Calculated properties

an O vacancy near the interface of Al2O3 on Al0.25Ga0.75N(0001), 0.8 Å into the amorphous Al2O3 from interface 1, the Ga face, (0001), of Al0.25Ga0.75N against Al2O3, total charge 0, reaction: the O vacancy + H2 → 2 H on its cations; r²SCAN (remark: one path at one site in one model; an end point may not be fully relaxed; more than one step, with one saddle converged; the path dips below its end; the products have a lower arrangement; not checked against measurements); reverse barrier 0.90 eV
gaseous AlMe2(dmae), name: (2-dimethylaminoethoxo)dimethylaluminium; ωB97X-D3(BJ); zero-point energy 5.962 eV